DFT results

PBEsol on HSE06 geometries predicts that Ga-site Pd in wurtzite GaN (P63mc) (charge 0, spin 3/2, about C3v symmetry, nucleus: Ga with 4 N at 1.93 to 1.95 Å, 3.21 Å from the atom with the most spin, mean of 6 alike) has a CQ(⁶⁹Ga) of -4.46 MHz and a spin density integrated over the atom's Voronoi cell of 0.010 electrons.

DFT (r2SCAN) gives Si-site Ga in IrSi (Pnma) (Δμi ≤ 0 and vacancy E_f ≥ 0 as the only bounds on the rich limits, no limits from other compounds) (remark: not checked against measurements) a dissolution energy of Ga from bulk Ga (Ir-rich) of -0.66 eV and a dissolution energy of Ga from bulk Ga (Si-rich) of 0.80 eV.

LAK on r2SCAN geometries predicts that an O atom (bonded to 1 In and 2 Ga at 1.82 to 2.12 Å) in amorphous In-Ga oxide (In:Ga = 1:2) (defect-free, quenched sample 8) (remark: such values missed their lab check; a learned potential made the glass) has a ¹⁷O quadrupolar coupling constant C_Q of 4.51 MHz.

HISS gives In-site Nb in cubic InP (F-43m) (spin magnetic moments of 1 and 2 μB in charge states +1 and 0, respectively) (remark: from an extrapolated curve; such barriers missed their lab check, and real ones can be far lower) a classical barrier for hole capture at charge state 0 (configuration-coordinate diagram) of 0.30 eV.

r2SCAN+rVV10 gives one Si atom on free-standing monolayer h-BN with a four-atom hole (one N and its three neighbours) whose 6 rim atoms each carry one H (remark: not checked against measurements; roughly relaxed, and needn't be a minimum or a saddle) an energy relative to the gas-phase atom at the neck of the widest pore of 0.80 eV.

HISS predicts that the Li-F pair (Li(Zn)–F(i)) in ZnGaInO4 (P2/m) (ordered cations, spin moment of 1 μB in the -1 charge state and 0 μB in the -2 charge state) (remark: the pair isn't bound at some charges; such values missed their lab check) has a FWHM at 0 K of the luminescence from hole capture by a centre of charge -2 of 0.46 eV.

PW6B95-D3(BJ)//ωB97X-D3(BJ) gives the gas-phase protolysis MoO2F2 + CH3CH(CH3)OH → MoO2(CH3CH(CH3)O)F + HF (remark: the same calculation in ωB97M-V missed its lab check on activation energies) a Δ‡H at 298 K (singlet PES, referenced to separated reactants) of 2.3 kJ mol⁻¹.

DFT (LDA) gives a pair of identically oriented GaS monolayers undergoing interlayer slip from AbbA BccB to AbbA CaaC stacking (+4% equibiaxial strain, bottom-up stacking notation, uppercase anions) (remark: not checked against measurements) a shear domain wall energy (Frenkel-Kontorova model) of 0.766 eV/nm, a γDW (tensile, Frenkel-Kontorova) of 1.183 eV/nm and a tensile domain wall thickness in the FK model of 5.66 nm.